DFT results

Rb atom inserted into amorphous Al2O3, in charge state +1, EF = (E_VBM + E_CBM)/2, averaged over the most favourable site per cell; DD-PBE0 on r²SCAN geometries (remark: not checked against measurements; a learned potential made the glass); E_sol (ref. free Rb atom): -1.74 eV
free-standing (101) slab of polar orthorhombic (Pca21) Hf0.5Zr0.5O2 with 8 cation layers, P along c, Hf and Zr ordered on alternate planes, F⁻ adsorption on the positive side and F-for-O substitution on the negative side, 2 of each per 37 Å²; r²SCAN+rVV10 (remark: not checked against measurements; it may have no barrier to the lower form; only metastable); effective coordination number (ECN) in cation layer 1, counting from the positively polarised face: 5.1; effective coordination number (ECN) in cation layer 2, counting from the positively polarised face: 6.4; effective coordination number (ECN) in cation layer 3, counting from the positively polarised face: 7.0; effective coordination number (ECN) in cation layer 4, counting from the positively polarised face: 7.2; effective coordination number (ECN) in cation layer 5, counting from the positively polarised face: 6.7; effective coordination number (ECN) in cation layer 6, counting from the positively polarised face: 6.6
gaseous VF, name: vanadium monofluoride; ωB97M-V//ωB97X-D3(BJ); contribution of vanadium 4s atomic orbitals to the molecular orbital that loses an electron on vertical ionization: 73 %; contribution of vanadium 3d atomic orbitals to the molecular orbital that loses an electron on vertical ionization: 22 %; proportion of the orbital losing an electron on vertical ionization that is not described by the free atoms' occupied shells: 5 %; root-mean-square radius of the orbital emptied on vertical ionisation: 1.7 angstrom
gas-phase reaction SiMe3(OEt) → SiHMe3 + MeCHO; transition-state theory on ωB97M(2)//PBE0-D3(BJ) (remark: not checked against measurements); log10 of the high-pressure-limit rate constant in s⁻¹ at 200 °C: -20.6; log10 of the high-pressure-limit rate constant in s⁻¹ at 300 °C: -14.7; log10 of the high-pressure-limit rate constant in s⁻¹ at 400 °C: -10.6
CaSi2 (calcium disilicide) (R-3m), substitutional Ca (Ca_Si) in the off-centre configuration, Si (6c), 1NN: Si, 2.38 Å; RPBE + dilute-defect thermodynamics (remark: not checked against measurements; a host atom left its site as it relaxed); E_f,eff (low T, stoichiometric composition): 3.74 eV
adsorbate-free Ir(111), surface Ir atom (bonded to H and 9 Ir, and to C and B of the adsorbate; 0.1 Å above the adsorbate-free surface's top heavy atom) beside reacted BMe3 (split into C2H6B (on Ir) and CH3 (on Ir)), areal coverage of 0.98 per square nanometer; PBEsol ΔSCF on r²SCAN+rVV10 geometries (remark: its lab check passed, but had no case like this; other products may be lower); EB(Ir 4f7/2) (EF = 0, calibrated to one experimental line): 60.67 eV; Ir 4f7/2 BE shift from the substrate signal: -0.14 eV
zinc-blende GaAs (F-43m), Ge on As's site; r²SCAN; Bader charge of the Ge atom in charge state 0: -0.39 e; Bader charge of the Ge atom in charge state -1: -0.43 e
Cl on O's site in free-standing monolayer SnO; dielectric-dependent range-separated hybrid r²SCAN (remark: the defect holds the carrier little better than the perfect sheet does; the same atoms are lower as another defect; an unsure charge correction; such values missed their lab check); E(2−/−) - E_VBM: 4.59 eV; E_CBM - E(2−/−): 1.03 eV; Fermi-level position of the -1/-2 charge-state transition, with the vacuum level as zero: -2.46 eV
amorphous Al2O3 with 7.2 OH/nm², reaction O-H* + AlMe2(OiPr) → O-AlMe2* + iPrOH (AlMe2(OiPr) = isopropoxodimethylaluminium), cell footprint 1.11 nm², gas pressure set to 10 Pa; transition-state theory on ωB97M-V//r²SCAN+rVV10 (remark: r2SCAN+rVV10 missed its lab check on sticking probabilities; an unconfirmed saddle; includes a surface proton's move; one patch of a glass that a learned potential made; the slab has a lower form; with estimated vibrations); activation energy for reaction out of the adsorbed state from the Arrhenius equation at 250 °C: 0.41 eV; base-10 logarithm of the unimolecular rate constant from the adsorbed state in s⁻¹ at 250 °C: 9.8; common logarithm of the rate coefficient for the reverse process (per second) at 250 °C: 12.4
α-cristobalite SiO2(101) with 4.9 Q³ silanols/nm², surface O atom (bonded to Si, and to Al of the adsorbate; 0.3 Å below the adsorbate-free surface's top heavy atom) beside the adsorbed product of the step O-AlMe(OiPr)* + H2O → O-Al(OH)(OiPr)* + CH4 (earlier: AlMe2(OiPr) monomer binds at O-H and loses Me as CH4), areal coverage of 0.61 per square nanometer; PBEsol ΔSCF on r²SCAN+rVV10 geometries (remark: its lab check passed, but had no case like this; the product may have lower forms); BE(O 1s) relative to E_vac of the surface prior to adsorption (single-line experimental calibration): 536.95 eV; O 1s BE shift from the substrate signal: -0.99 eV
Cu6/Ta(110), most stable structure located, not reacted with the substrate; r²SCAN+rVV10 (remark: this method missed its lab check); cluster binding energy per atom vs. separated adatoms on the surface (positive = bound): 0.12 eV; single-atom removal energy, referenced to an isolated adatom on the surface: 0.22 eV; formation energy per metal atom (reference: bulk metal): -0.08 eV; binding energy per atom relative to free atoms (positive = bound): 4.22 eV; energy required to break up into separate 4- and 2-atom clusters on the surface: 0.24 eV; energy required to break up into separate 3- and 3-atom clusters on the surface: 0.22 eV
the gas-phase dissociative electron attachment e⁻ + GaHBr2 → GaHBr + Br⁻; ωB97M-V//ωB97X-D3(BJ) (remark: not checked against measurements); Eth (thermochemical, 0 K): 0.41 eV
regular Al-O bond near the interface of Al2O3 on Ga-terminated GaAs(001), 1.2 Å into the amorphous Al2O3 from interface 1, the upper cation-terminated (001) face of GaAs against Al2O3, total charge 0, reaction: Al-O + H2O → Al-OH + H-O; HISS (remark: one path at one site in one model; not checked against measurements); formation energy of the initial state from the neutral site and gas-phase H2O: -0.37 eV; apparent reaction barrier measured from the isolated neutral site and gaseous H2O: 0.72 eV; energy of the final state with respect to the neutral site plus free H2O: 0.58 eV
elementary step MoOI* + * → MoO* + I* on Mo(321); optB88-vdW//rev-vdW-DF2 (remark: this method puts whole depositions too far uphill); reaction energy relative to isolated adsorbed species, without coadsorbate interactions: -0.04 eV
bare TiN(100), reaction Mo(cht)(CO)3 → C10H7MoO3* + H* (by C-H scission, with the H going to the surface's N; Mo(cht)(CO)3 = tricarbonyl(cycloheptatriene)molybdenum), 1.16 nm² cell, gas at 10 Pa; transition-state theory on r²SCAN+rVV10 (remark: this method missed its lab check on sticking probabilities; the adsorbed molecule has a nearly broken bond; the product can fall back, so it assumes a further step that takes 1 s; with estimated vibrations); common logarithm of the net per-site reaction rate in s⁻¹ at 150 °C, competition from other reactions ignored: -17.2; common logarithm of the net per-site reaction rate in s⁻¹ at 250 °C, competition from other reactions ignored: -13.9; common logarithm of the net per-site reaction rate in s⁻¹ at 350 °C, competition from other reactions ignored: -11.6; common logarithm of the net per-site reaction rate in s⁻¹ at 450 °C, competition from other reactions ignored: -10.0
gas-phase reaction HfCpCl3 + cyclo[CH2SiH2CH2SiH2] → Hf(CH2SiH2CH2SiH2(cyclo[CHCHCHCHCH]))Cl3, second reactant: a molecular model of a carbosilane ring of two Si; surface modeled: a low-k organosilicate; ωB97X-D3(BJ) (remark: another of the model's groups binds in the highest saddle, which may lie too low); Δ‡S at 298 K and 1 bar (singlet PES, referenced to separated reactants): -199.7 J/(mol K); ZPE(TS) − ΣZPE(isolated reactants) for the singlet path: 3.3 kJ/mol
hydrogenated amorphous silicon nitride (SiN:H) with 20% H (modelled as Si44N62H26), one Ar atom, at one cell's bottleneck, in a ring of 7 Si and 7 N atoms, centred 1.72 Å from the nearest atom of the undisturbed glass, closest contact Ar to H 2.33 Å; PBE0-D3(BJ) on r²SCAN+rVV10 geometries (remark: not checked against measurements; the glass is a bond-switching model; bonds of the glass change); permeation barrier (highest point on the lowest-barrier path through the glass, relative to the free gas): 3.06 eV; migration barrier from the lowest-energy site to the highest saddle point on the most favorable path through the glass: 2.67 eV
ordered Sc0.125Al0.875N (Cm), Ni-for-Al substitution, ordered alloy, Wyckoff position 2a, neighbors: 4 N, mean distance 1.91 Å, optimal growth conditions for incorporation on this site, element-referenced chemical potentials Ni: 0 eV, Al: -2.23 eV; r²SCAN with HSE06 band edges (remark: the host itself is unstable; the chemical potentials are unsure; the defect may not keep this charge in a larger cell; an unsure finite-size correction; not checked against measurements); charge-state +4 formation energy (EF at the VB maximum): 1.68 eV
isolated neutral Ti–Ba diatomic system, lowest-energy state found, classical scattering from the repulsive branch, Ti incident on Ba at rest, as a function of laboratory energy; scalar-relativistic r²SCAN (remark: not checked against measurements); nuclear stopping power per unit atomic number density at 135 eV: 244 eV Å²; nuclear stopping power per unit atomic number density at 405 eV: 447 eV Å²; nuclear stopping power per unit atomic number density at 1349 eV: 766 eV Å²; nuclear stopping power per unit atomic number density at 4046 eV: 1190 eV Å²
the gas-phase reaction SnMe(NMe2)3 + NH3 → SnMe(NH2)(NMe2)2 + HNMe2; ωB97M-V//PBE0-D3(BJ) (remark: not checked against measurements; the barrier from the reactants' complex may be much higher); HTS − ΣH(separated reactants) at 298 K, one step: 46.6 kJ/mol; Δ‡G (one step, 298 K, 1 bar, from separated reactants): 95 kJ/mol; Δ‡G (one step, 500 K, 1 bar, from separated reactants): 127 kJ/mol; Δ‡G (one step, 700 K, 1 bar, from separated reactants): 158 kJ/mol
amorphous phase of In-Ga-Zn-O with 4:1:1 cation stoichiometry, random atom, undefected; LAK ΔSCF on r²SCAN geometries (remark: not checked against measurements; a learned potential made the glass); average O 1s chemical shift for oxygen bonded to 3 In (3 sites, relative to the mean oxygen binding energy in the defect-free film): -0.26 eV; O 1s core-level binding energy shift relative to the O average in the defect-free film, averaged over the 8 sites bonded to 3 In and 1 Zn: -0.08 eV; average O 1s chemical shift for oxygen bonded to 4 In (3 sites, relative to the mean oxygen binding energy in the defect-free film): -0.20 eV; ΔEB(Zn 2p) relative to the Zn average in the defect-free film (mean of 8 sites): -0.03 eV; shift in Zn 2p core-electron binding energy (ΔCEBE) from the Zn average of the film without defects, minimum of 8 sites: -0.35 eV; Zn 2p chemical shift with respect to the average Zn 2p binding energy in the defect-free film, highest of 8 sites: 0.29 eV
fluorinated silica glass (SiOF) at 7 at.% F (simulated as Si36F8O68), reaction Si-F + H2 → Si-H + HF of one molecule with one Si-F bond, cleavage of one typical 1.59 Å bond between the attacked Si (bonded to 1 F, 3 O) and F (bonded to 1 Si); r²SCAN+rVV10 (remark: this method missed its lab check on reaction energies; the glass is a bond-switching model); reaction energy ΔE (from the isolated molecule and bare glass, byproduct released as gas, negative if favorable): 1.51 eV
In2O3 with an amorphous structure, O atom (bonded to 5 In; 2.95 Å from the defect) at an O vacancy (charge 0; the missing O was bonded to 3 In; nearest metals In at 1.5 Å, In at 1.8 Å, In at 3.0 Å, In at 3.6 Å and In at 3.7 Å); HSE06 on r²SCAN geometries (remark: such values missed their lab check; a learned potential made the glass); ¹⁷O quadrupole coupling constant (C_Q): -1.17 MHz
free-standing (111) slab of polar orthorhombic (Pca21) ZrO2 with 5 cation layers, polar c axis, 4 NH substituting for O per face in a 46 Å² surface cell; r²SCAN on r²SCAN+rVV10 geometries (remark: not checked against measurements; includes the effect of the field from its faces' net charge); slab excess energy over the bulk crystal and isolated NH3 and H2O at 0 K, divided by the combined area of both faces: 2.906 J m-2; ΔE vs. bulk m-phase (P21/c) and free NH3 and H2O at 0 K: 880.1 meV per cation; reaction energy relative to the bare film per O replaced by NH, with NH3 consumed and H2O released (negative if favorable): 1.112 eV
the aqueous cleavage of the Si-O bond of Si(OSiH3)(OH)2-OSiH3 (a cluster model of SiO2) by HF, 6 further explicit waters, etchant at 1 mol/L, associative path; ωB97M-V/SMD//B3LYP-D4 (remark: this method missed its lab check); ΔE_elec of the reactant complex vs. separated reactants: -57.3 kJ/mol; electronic energy of TS1 (Si–F bond formation) relative to the isolated reactants: -24.6 kJ/mol; electronic energy of the first intermediate (adduct) relative to the separated reactants: -49.0 kJ/mol; electronic energy change from the isolated reactants to transition state 2 (2 transfers of hydrogen): -38.9 kJ/mol; E_elec rel. to isolated reactants (2nd intermediate, adduct): -44.1 kJ/mol; relative electronic energy of TS3 (Si-O scission, separated reactants set to zero): -42.0 kJ/mol
loss of one H atom from adsorbed AlH3I to the surface, forming AlH2I* and H*, on Al-terminated Al3Ta(110); optB88-vdW//rev-vdW-DF2 (remark: the same calculation in rev-vdW-DF2 missed its lab check); reaction barrier measured from the adsorbed reactant: 0.22 eV
Bi(NH3)2(OH)(H2O)3²⁺ (aq), roughly octahedral, singlet; B3LYP-D4/C-PCM with no outer waters; bond distance d(O–H) for the H with the most positive atomic charge: 0.971 angstrom; zero-point energy correction: 417.6 kJ/mol; CN of Bi: 6
Al(CH3)I adsorbed on Al-terminated θ-CuAl2(001); rev-vdW-DF2; net atoms-in-molecules (AIM) charge of the adsorbate: 0.11 e; Δφ on adsorption at 1.46 nm² per adsorbate: 0.21 eV; largest harmonic frequency of the adsorbed species: 3013 cm⁻¹
h-BN-like AlN with 16.7% In substitution on the cation sublattice, layers constrained to be planar, in-plane cell vectors of the wurtzite phase's (0001) plane scaled by +3% biaxial strain, one special quasi-random Al40In8N48 cell; HSE06 on r²SCAN+rVV10 geometries (remark: this method missed its lab check); calculated band-gap energy (counting any defect levels): 3.53 eV
Mg-doped polar orthorhombic HfO2 (Pca2₁) with Mg on 3.12% of cation sites and charge-compensating vacancies on 1.56% of O sites, no applied stress, one SQS realization with cell contents Hf31MgO63; r²SCAN+rVV10; volume per cation: 33.10 Å3; d_polar, anion average, referenced to fluorite sites: 0.274 angstrom
β-Si3N4(0001) surface with 6.0 NH2/nm² and 6.0 NH/nm², reaction N-H* + SiPh(OMe)3 → N-SiPh(OMe)2* + MeOH (first ligand exchange), periodic surface cell, 1.50 nm²; r²SCAN+rVV10 (remark: this method missed its lab check on barriers; a higher saddle may lie on the way); activation barrier relative to the adsorbed state: 1.08 eV; apparent barrier referenced to separated reactants: 0.33 eV; reverse activation energy from the adsorbed products: 0.95 eV; overall activation energy, largest rise from any state to a later one, with desorption included: 1.08 eV
an adlayer of HCOO on Rh(211), 1.07 nm² cell; rev-vdW-DF2; φ (coverage 7.5 nm⁻²): 4.98 eV; average Bader charge per adsorbate at a coverage of 7.5 nm⁻²: -0.50 e; φ (coverage 8.4 nm⁻²): 5.11 eV; average Bader charge per adsorbate at a coverage of 8.4 nm⁻²: -0.48 e; φ (coverage 9.4 nm⁻²): 5.58 eV; average Bader charge per adsorbate at a coverage of 9.4 nm⁻²: -0.47 e